Computed values

| Formula | Space group | Functional | Remark | Result |
|---|---|---|---|---|
| InPdCu2Sn8 | I4/mmm | r²SCAN+rVV10 | - | density of states within about 0.4 eV of the Fermi level 0.437 states/eV per atom |
| YAsO2F2 | P-4m2 | optB88-vdW | - | formation energy -2.80 eV/atom |
| Ti2Ta2C3 | C2/m | HSE06 | without LO-TO splitting | highest zone-center phonon 722 cm-1 |
| HfTiNi2W2 | Imm2 | HSE06 | - | formation energy 0.03 eV/atom |